According to r2SCAN+SOC, V2CrPd9 [P4/mmm] has a magnetic anisotropy constant K of 0.011 MJ/m³ and a magnetocrystalline anisotropy (MCA) of 0.0040 meV per magnetic atom. According to r2SCAN+SOC, IrRuFeNb [#47] has a magnetic anisotropy constant K of 1.12 MJ/m³ and a magnetocrystalline anisotropy (MCA) of 0.40 meV per magnetic atom. According to r2SCAN+SOC, CoVTi [#63] has a magnetic anisotropy constant K of 0.0091 MJ/m³, a magnetocrystalline anisotropy (MCA) of 0.0023 meV per magnetic atom, a magnetocrystalline anisotropy field μ₀H_A of 0.094 T, a dimensionless magnetic hardness (κ) of 0.44 and an upper limit of the energy product of 11 kJ/m³. In the lab, Au4Mn (I4/m) shows a magnetic anisotropy constant of 0.3 MJ/m³ (uniaxial constant Ku, extrapolated to 0 K, torque magnetometry). According to r2SCAN+SOC, Au<sub>4</sub>Mn [#87] has a magnetic anisotropy constant K of 0.028 MJ/m³ and a magnetocrystalline anisotropy (MCA) of 0.015 meV per magnetic atom. At the r2SCAN+SOC level, Rh<sub>2</sub>FeV [#123] shows a magnetic anisotropy constant K of -0.39 MJ/m³ and a magnetocrystalline anisotropy (MCA) of -0.065 meV per magnetic atom. At the r2SCAN+SOC level, LaCo2Ga2B [P4/mmm] shows a magnetic anisotropy constant K of -0.15 MJ/m³ and a magnetocrystalline anisotropy (MCA) of -0.041 meV per magnetic atom. According to r2SCAN+SOC, Ni5Cu2Zn [I4/mmm] has a magnetic anisotropy constant K of -0.19 MJ/m³ and a magnetocrystalline anisotropy (MCA) of -0.021 meV per magnetic atom. At the r2SCAN+SOC level, V<sub>4</sub>Cu<sub>3</sub>S<sub>8</sub> [#8] shows a magnetic anisotropy constant K of 0.0081 MJ/m³ and a magnetocrystalline anisotropy (MCA) of 0.0032 meV per magnetic atom.